Formula & Space group & Method & Result \\
\hline
monoclinic Ca$_{2}$Ti$_{2}$O$_{5}$Se$_{2}$ & No. 12 & r2SCAN meta-GGA & V$_{zz}$(Ca) 0.61 ×10²¹ V/m²; η$_{Q}$(Ca) 0.82; magnitude of C$_{Q}$(Ca) 0.603 MHz; frequency of the uppermost Ca NQR line 0.120 MHz; V$_{zz}$(Ti) 3.67 ×10²¹ V/m²; η$_{Q}$(Ti) 0.01 \\
AgAu4Bi & P6/mmm & r2SCAN meta-GGA & Im ε$_{inter}$ at ħω = 3 eV 11; Im ε$_{inter}$ at ħω = 5 eV 5.0 \\